We ran ωB97X-D3(BJ) on gaseous GeH3(iBu)⁺ (doublet, cation of: isobutylgermane) and found that its zero-point energy is 3.890 eV.

When the point defect In_Ta in B-Ta₂O₅ (#15) is calculated with HSE06 hybrid DFT, the distance between In and its nearest neighbor O in the 0 charge state is 2.00 Å, the off-center displacement of In (charge state 0) is 0.29 Å, the distance between In and its nearest neighbor O in the -1 charge state is 2.06 Å, the off-center displacement of In (charge state -1) is 0.13 Å, the distance between In and its nearest neighbor O in the -2 charge state is 2.04 Å and the off-center displacement of In (charge state -2) is 0.04 Å.

We ran LAK on r²SCAN geometries on an H atom (of a hydroxyl; nearest O at 0.989 and 1.87 Å; its O has In at 2.11 Å (which has 5 O), In at 2.25 Å (5 O), In at 2.31 Å (6 O)) at interstitial H (charge +1; as a hydroxyl; nearest metals In at 2.5 Å, In at 2.6 Å, Ga at 2.6 Å, In at 2.6 Å and In at 2.7 Å) in amorphous indium gallium oxide with an atomic In:Ga ratio of 2:1 (remark: such values missed their lab check, which had only other elements; a learned potential made the glass) and found that its C_Q(²H) is 0.219 MHz and its asymmetry η_Q of the quadrupole coupling tensor is 0.07.

When adsorbed HfHN on Hf/N-terminated HfN(100) is calculated with rev-vdW-DF2 (remark: the program warned about an electronic state), the q_ads (Bader) is -0.87 e, the change in work function due to adsorption of one adsorbate per 1.03 nm² is 0.67 eV and the highest harmonic wavenumber of the adsorbate is 1319 cm^-1.

We ran r²SCAN+rVV10 on a surface Al atom (bonded to 5 O and F; 3.2 Å below the surface's top heavy atom; one of 14 alike) of fluorinated α-Al2O3(0001), with 5.1 terminal F and 5.1 bridging F per nm² and found that its Al-O bond length (min) is 1.77 Å, its max. Al-O bond distance is 1.97 Å and its d(Al–F) is 1.89 Å.

We ran HSE06 hybrid DFT on the point defect Wᵢ in monoclinic As₂Se₃ (#14) and found that its distance between W and its nearest neighbor Se in the +3 charge state is 2.57 Å, its distance between W and its nearest neighbor Se in the +1 charge state is 2.33 Å, its distance between W and its nearest neighbor Se in the 0 charge state is 2.32 Å and its distance between W and its nearest neighbor Se in the -2 charge state is 2.25 Å.

When an O vacancy binding two H atoms in amorphous In-Zn-O (In:Zn = 1:5) (mean over sites) is calculated with DD-PBE0 + transition-state theory with r²SCAN prefactors (remark: a learned potential made the glass; not checked against measurements; in r2SCAN it would probably ionise first at some sites), the base-10 logarithm of the transition-state-theory rate (per second) of the lowest-barrier H hop between metal neighbors, q = 0, 100 °C is 1.7, the base-10 logarithm of the transition-state-theory rate (per second) of the lowest-barrier H hop between metal neighbors, q = 0, 250 °C is 5.2 and the base-10 logarithm of the transition-state-theory rate (per second) of the lowest-barrier H hop between metal neighbors, q = 0, 400 °C is 7.1.

When the CC(O)O adsorbate on Ir(211) is calculated with optB88-vdW//rev-vdW-DF2 (remark: the same calculation in rev-vdW-DF2 missed its lab check), the formation energy w.r.t. CH₄(g) + H₂O(g) + H₂(g) is 2.65 eV.